First-principles data

crystal	case	method	remark	ΔE‡_overall, largest rise from any state to a subsequent one, desorption step included [eV]
hydroxylated monoclinic HfO2(-111), with 2.3 terminal OH and 2.3 bridging OH per nm²	reaction O-H* + Ti(OiPr)4 → O-Ti(OiPr)3* + iPrOH (first ligand exchange), 1.31 nm² cell	rev-vdW-DF2//r²SCAN+rVV10	r2SCAN+rVV10 missed its lab check on barriers; includes a rearrangement after desorption	0.71